| formula | symmetry | theory | result |
|---|---|---|---|
| OsSiSe | P21/c | r2SCAN | bulk modulus 166 GPa |
| ZnFe7As8 | No. 55 | r2SCAN | average volume per atom 15.5 Å³/atom |
| Lu2TaW2Si4 | P21/c | PBE | bulk modulus 166 GPa |
| Sr2RaTeO6 | No. 160 | r2SCAN | average volume per atom 15.9 Å³/atom |
| VNbLaSrO6 | No. 7 | HSE06 | maximum magnetic moment on an individual atom 2.10 μB; magnetization 0.00 T; E(lowest non-FM order) − E(FM) -25 meV per magnetic atom |
| V2SCl2 | No. 160 | HSE06 | average volume per atom 21.4 Å³/atom |
| Ni2YLaO6 | No. 146 | r2SCAN+U | formation energy per atom -2.46 eV atom⁻¹ |
| ZnCsAsS4 | No. 82 | r2SCAN+rVV10 | net magnetization 0.00 μB per atom |